gas-phase ligand exchange between Ti(CH₃)Cl₃ and BCl₃ to form TiCl₄ and BCl₂CH₃ by transition-state theory with Eckart tunneling on CCSD(T)//ωB97X-D3(BJ) (remark: not checked against measurements; its basis overbinds saddles with such heavy atoms, so the barrier is probably too low) -> log10 of the rate constant in cm³ molecule⁻¹ s⁻¹ (100 °C, high-pressure limit) -26.3, log10 of the rate constant in cm³ molecule⁻¹ s⁻¹ (200 °C, high-pressure limit) -24.1, log10 of the rate constant in cm³ molecule⁻¹ s⁻¹ (300 °C, high-pressure limit) -22.5, log10 of the rate constant in cm³ molecule⁻¹ s⁻¹ (400 °C, high-pressure limit) -21.4
formation of PtH(SiHCl₂)(CH₃)₂(CO)₂ from Pt(CH₃)₂(CO)₂ and SiH₂Cl₂ by gas-phase oxidative addition by transition-state theory with Eckart tunneling on PBE0-D3(BJ)//ωB97X-D3(BJ) (remark: the same calculation in ωB97M-V missed its lab check on rates; may be far slower at low pressure) -> log10 of the rate constant in cm³ molecule⁻¹ s⁻¹ (100 °C, high-pressure limit) -25.5, log10 of the rate constant in cm³ molecule⁻¹ s⁻¹ (200 °C, high-pressure limit) -23.4, log10 of the rate constant in cm³ molecule⁻¹ s⁻¹ (300 °C, high-pressure limit) -22.0, log10 of the rate constant in cm³ molecule⁻¹ s⁻¹ (400 °C, high-pressure limit) -21.0
gas-phase formation of SnH₂ and HCl from SnHCl and H₂ by protonolysis by transition-state theory with Eckart tunneling on CCSD(T)//ωB97X-D3(BJ) (remark: the same calculation in ωB97M-V missed its lab check on rates; its basis overbinds saddles with such heavy atoms, so the barrier is probably too low) -> log10 of the rate constant in cm³ molecule⁻¹ s⁻¹ (100 °C, high-pressure limit) -27.8, log10 of the rate constant in cm³ molecule⁻¹ s⁻¹ (200 °C, high-pressure limit) -24.4, log10 of the rate constant in cm³ molecule⁻¹ s⁻¹ (300 °C, high-pressure limit) -22.1, log10 of the rate constant in cm³ molecule⁻¹ s⁻¹ (400 °C, high-pressure limit) -20.6
the gas-phase abstraction GaF3 + SiCl3 → GaF2 + SiCl3F by transition-state theory with Eckart tunneling on ωB97M-V//ωB97X-D3(BJ) (remark: overstated, as the saddle lies below the reactants) -> log10 of the rate constant in cm³ molecule⁻¹ s⁻¹ (100 °C, high-pressure limit) -11.3, log10 of the rate constant in cm³ molecule⁻¹ s⁻¹ (200 °C, high-pressure limit) -12.0, log10 of the rate constant in cm³ molecule⁻¹ s⁻¹ (300 °C, high-pressure limit) -12.4, log10 of the rate constant in cm³ molecule⁻¹ s⁻¹ (400 °C, high-pressure limit) -12.7